{"formula": "amorphous InZnO_x (In/Zn = 5/1)", "case": "In atom (with a share of the trapped electrons; neighbours O at 2.10, 2.17 and 2.21 Å; nearest metal In at 2.82 Å; 3.06 Å from the defect) at interstitial H (charge -1; as a hydroxyl; nearest metals In at 2.6 Å, In at 2.8 Å, In at 2.8 Å, In at 2.8 Å and In at 2.8 Å)", "xc": "r2SCAN meta-GGA", "remark": "a learned potential made the glass; it may ionize in a larger cell; metals trap two of the electrons, and in HSE06 such forms are almost never as stable as charge +1; includes a lasting rearrangement of the glass", "additional s electron count in the atom's sphere compared with its defect-free value": 0.21}
{"formula": "amorphous GaZnO_x (Ga/Zn = 1/2)", "case": "Zn atom (with a share of the trapped electrons; neighbours O at 1.92, 2.02 and 2.26 Å; nearest metal Ga at 2.38 Å; 4.93 Å from the defect) at an O vacancy holding one H (charge -1; as H on metal; the missing O was bonded to 1 Ga and 2 Zn; nearest metals Zn at 1.3 Å, Zn at 2.0 Å, Ga at 2.7 Å, Ga at 3.2 Å and Ga at 3.4 Å)", "xc": "r2SCAN meta-GGA", "remark": "a learned potential made the glass; metals trap two of the electrons, and in HSE06 such forms are almost never as stable as charge +1", "additional s electron count in the atom's sphere compared with its defect-free value": 0.11}
{"formula": "amorphous In-Zn oxide (In:Zn = 1:2)", "case": "Zn atom (with a share of the trapped electrons; neighbours O at 1.92 and 1.94 Å; nearest metal In at 2.69 Å; 1.75 Å from the defect) at an O vacancy (charge 0; the missing O was bonded to 1 In and 3 Zn; nearest metals Zn at 1.7 Å, In at 2.4 Å, Zn at 2.4 Å, Zn at 2.7 Å and Zn at 3.0 Å)", "xc": "r2SCAN meta-GGA", "remark": "a learned potential made the glass", "additional s electron count in the atom's sphere compared with its defect-free value": 0.08}
{"formula": "amorphous GaZnO_x (Ga/Zn = 2/1)", "case": "Ga atom (with a share of the trapped electrons; neighbours O at 1.91, 1.93 and 1.94 Å; nearest metal Zn at 2.37 Å; 4.08 Å from the defect) at an O vacancy holding one H (charge -1; as H on metal; the missing O was bonded to 2 Ga and 2 Zn; nearest metals Ga at 1.6 Å, Ga at 2.1 Å, Zn at 2.4 Å, Zn at 3.3 Å and Zn at 3.4 Å)", "xc": "r2SCAN meta-GGA", "remark": "a learned potential made the glass; metals trap two of the electrons; includes a lasting rearrangement of the glass", "additional s electron count in the atom's sphere compared with its defect-free value": 0.13}